Computed values

reaction Si3H8* + Br* → SiH3SiH2SiH2* + HBr* on Si-terminated ZrSi2(021) (axes c < a < b)
functional: harmonic transition-state theory on rev-vdW-DF2
remark: this method missed its lab check on barriers
log10(k_rev/s⁻¹) at 300 °C, per site at unit coverages: 3.3

dissociation step Ti(CH3)Cl3(a) → TiCl3(a) + CH3(a) on the Si-terminated C49-TiSi2(021) slab (bulk cell with a < c < b)
functional: harmonic transition-state theory on optB88-vdW//rev-vdW-DF2
remark: the same calculation in rev-vdW-DF2 missed its lab check on barriers; the surface itself rearranges; DFT didn't follow the whole path
log10(k_rev/s⁻¹) at 300 °C, per site at unit coverages: -6.7